the gas-phase reaction WMe5 → WMe4 + Me | PBE0-D3(BJ) | d_reactant(W-C), leaving ligand: 2.125 Å | overall Wiberg-Mayer bond order between the leaving ligand and the rest of the complex: 0.91 | inverse compliance constant of the breaking bond: 211 N/m | Σq_Bader over the atoms of the leaving ligand, reactant state: -0.38 e | electronic dissociation energy with fragments kept at their geometries in the reactant: 293 kJ mol⁻¹
the gas-phase reaction W(CO)5(PEt3) → W(CO)4(PEt3) + CO | PBE0-D3(BJ) | d_reactant(W-C), leaving ligand: 2.034 Å | overall Wiberg-Mayer bond order between the leaving ligand and the rest of the complex: 0.86 | inverse compliance constant of the breaking bond: 256 N/m | Σq_Bader over the atoms of the leaving ligand, reactant state: -0.32 e | electronic dissociation energy with fragments kept at their geometries in the reactant: 234 kJ mol⁻¹
gas-phase reaction W(C6H6)(CO)3 → W(C6H6)(CO)2 + CO | PBE0-D3(BJ) | d_reactant(W-C), leaving ligand: 1.972 Å | overall Wiberg-Mayer bond order between the leaving ligand and the rest of the complex: 1.11 | inverse compliance constant of the breaking bond: 326 N/m | Σq_Bader over the atoms of the leaving ligand, reactant state: -0.38 e | electronic dissociation energy with fragments kept at their geometries in the reactant: 297 kJ mol⁻¹